compound  system  method  intrinsic atomic orbital partial charge on silicon [e]  intrinsic atomic orbital charge on the malonate ligand [e]  average IAO charge per hydroxide ligand [e]  q_IAO(most positive H) [e]
[Si(C3H3O4)(OH)3]⁰(aq)  tetrahedral, singlet, ligand bound by 1 carboxyl O, protonated at carboxyl O; ligand, in any protonation state: malonate  ωB97M-V/SMD//B3LYP-D4 with no outer waters  1.97  -0.55  -0.47  0.434